DFT results

Q: What does binary-encounter-Bethe (BEB) theory on Hartree-Fock orbitals with an ωB97M-V threshold give for gaseous Ru(cod)(CO)2 (name: dicarbonyl(1,5-cyclooctadiene)ruthenium) (remark: not checked against measurements; Hartree-Fock's electronic state may differ from DFT's)?
A: The peak electron-impact TICS is 29.6 Å² and the electron kinetic energy at the ionisation cross-section peak (E<sub>peak</sub>) is 80 eV.

Q: What does binary-encounter-Bethe (BEB) theory on Hartree-Fock orbitals with an ωB97M-V threshold give for gaseous WBr5 (name: tungsten pentabromide) (remark: not checked against measurements; its ionization threshold is unsure; Hartree-Fock's electronic state may differ from DFT's)?
A: The peak electron-impact TICS is 23.2 Å² and the electron kinetic energy at the ionisation cross-section peak (E<sub>peak</sub>) is 64 eV.